HSE predicts that Co on Mg's site in MgO (Fm-3m) (neutral, 3 unpaired electrons) (remark: its small supercell probably lowers the symmetry) has a Co self-force constant along the softest principal axis of 10.7 eV/Å², a Co self-force constant in the principal direction of intermediate stiffness of 12.9 eV/Å² and a Co self-force constant along the stiffest principal axis of 12.9 eV/Å².